Simulation summary

Calculations on an aluminum–germanium defect pair (Al(Zr)–Ge(Zr)) in monoclinic ZrO₂ (charge 0, spin 1/2, about C1 symmetry, nucleus: O with 1 Al at 1.93 Å and 1 Zr at 2.21 Å, with the most spin) with r²SCAN on HSE06 geometries (remark: a lower, rearranged state exists; in a test radical the isotropic part was over 25% off the all-electron value) yield an isotropic ¹⁷O hyperfine coupling a of -98.2 MHz and an axial ¹⁷O hyperfine coupling b (A∥ = a + 2b) of -116 MHz.
Calculations on the etch step (*O)3Si(CH3) + HF(g) + HF(g) → (*O)3SiF + CH4(g) + HF(g) (HF replacing CH3, with a second HF as the proton's relay) on Si-CH₃-terminated α-cristobalite SiO₂(101) at 4.9 groups nm⁻² (1.63 nm² cell) with HSE06-D3(BJ)//r²SCAN+rVV10 with a ωB97M-V cluster correction (remark: not checked against measurements) yield a co-adsorption energy of both molecules before reaction (negative if bound) of -0.82 eV, a reaction energy (from the separated reactants to the separated products) of -1.57 eV, a reaction energy (from the separated reactants to the adsorbed products, before desorption) of -1.95 eV and a desorption energy of both gaseous products of 0.38 eV.
Calculations on the reaction RhCl(CO)2* + H* → Rh(CO)2* + HCl* on Si-terminated MnP-type RhSi(011) (axes b < a < c) precovered with 12.6 H per nm² (1.58 nm² cell) with rev-vdW-DF2 yield a Rh-Cl distance in the transition state (breaking bond) of 3.61 Å, a Cl-H distance in the transition state (forming bond) of 1.59 Å, a magnitude of the transition state's imaginary frequency (rigid slab) of 392 cm-1, a net Bader charge on the adsorbate in the transition state of -0.41 e and a zero-point correction to the forward barrier of -0.10 eV.
Calculations on B on C's site next to Mg on C's site in C (space group Fd-3m) (charge +1, spin 1, about C3v symmetry, nucleus: Mg with 1 B at 1.87 Å and 11 C at 1.92 to 2.57 Å, part of the defect, 1.92 Å from the atom with the most spin) with HSE yield a quadrupole coupling eQVzz/h of ²⁵Mg of -1.31 MHz, a field-gradient asymmetry η of 0.00, a net spin on the atom (in its Voronoi cell) of 0.116 electrons, a net s spin on the atom (in its PAW sphere) of -0.015 electrons, a net p spin on the atom (in its PAW sphere) of 0.065 electrons and a net d spin on the atom (in its PAW sphere) of 0.039 electrons.